Computed values

formula, space group, system, functional, total net spin on arsenic atoms [electrons], total net spin on gallium atoms [electrons], total net spin on tungsten atoms [electrons]
zinc-blende GaAs, F-43m, "interstitial W, charge +1, spin 1/2, about C3v symmetry", r²SCAN on HSE06 geometries, 0.23, 0.06, 0.70